Computed values

## bare TiN(100), reaction [C5H4N]* + Mo(cht)(CO)3 → [C5H4N]Mo(cht)(CO)2* + CO (Mo(cht)(CO)3 = tricarbonyl(cycloheptatriene)molybdenum) at a full inhibitor layer of pyridine (bound by pyridine → C5H4N* + ½ H2; 4.5 per nm²), 1.78 nm² cell
rev-vdW-DF2//r²SCAN+rVV10 results
remark: not checked against measurements; from a constrained structure, not a true saddle
transition-state energy relative to the separated reactants: 5.35 eV